First-principles data

RbScC₂S₅O [P1, No. 1] / mBEEF (remark: doubtful: it includes the strain energy of another functional's geometry) / mixing enthalpy with respect to R-3 RbScC₂O₆ and R-3 RbScC₂S₆ 9.777 meV/atom
RbScC2S4O2 [P-1] / mBEEF (remark: doubtful: it includes the strain energy of another functional's geometry) / mixing enthalpy with respect to R-3 RbScC₂O₆ and R-3 RbScC₂S₆ 5.939 meV/atom